Calculated properties

crystal & symmetry & method & density of states within about 0.2 eV of the Fermi level [states/eV per atom] \\
\hline
AgCu & P4/mmm & AM05 & 0.288 \\